Computed values

Q: What does PBEsol give for interstitial C at the coincidence interface of Si-terminated NiSi2(111) with O-terminated α-quartz SiO2(0001) (one impurity atom per 0.88 nm², near-coincidence match of 7:4 surface cells, in-plane rotation 19.1°, misfit accommodated by straining SiO2 2.4% and 2.4%) (remark: not checked against measurements; an idealized interface, with no sites tried inside the SiO2; the partner has distorted)?
A: The segregation energy from an interstitial site in bulk NiSi2 (negative if bound) (most stable site) is -2.06 eV.